DFT results

Q: What does MACE-MPA-0 (machine-learned potential) give for Ta2Si3C4Ge (space group I-4m2)?
A: The minimum optical phonon frequency ω_min at the Γ point (imaginary modes negative) is 43.82 cm^-1.